Simulation summary

CaAuIn2(010) surface (Cmcm), 10.8 Å film by DFT (PBEsol) -> work function 3.24 eV
CaScTaIr2, (100) thin film, about 9 Å thick, with Ru for the outermost Ir by DFT-LDA -> work function 3.18 eV
PdAu2Al6(001) surface (Immm), 12.6 Å film by hybrid DFT (HSE06) -> work function 4.50 eV
gallium antimonide(10-11) surface (R-3m), 11.1 Å film by PBEsol+D3(BJ) -> work function 4.52 eV; vs expt.: GaSb (zincblende, F-43m): work function 4.76 eV
NiAgCu2(11-20) surface (R-3m), 3.9 Å film by DFT-LDA -> work function 4.50 eV
manganese monogermanide(10-10) surface (P6/mmm), 7.2 Å film by DFT (r2SCAN) -> work function 4.42 eV
Cr2SbTe6(11-20) surface (P-31m), 3.5 Å film by DFT (r2SCAN) (remark: not the ground state) -> work function 4.85 eV
TlCrO2Cl2 (Pmm2), 2D sheet, 2 layers by vdW-DF2 (remark: doubtful) -> work function 6.80 eV